Calculations on MoTa7 (I4/mmm) with SevenNet-0 (machine-learned potential) yield a volume of 17.9 A^3/atom.
With vdW-DF, we obtain for neutral V(Cl) (2-fold site) in AgKCl3 (C2/c) (pure-element reservoirs, 30-atom supercell) (remark: doubtful: it includes the strain energy of another functional's geometry) a ΔEf of 1.28 eV.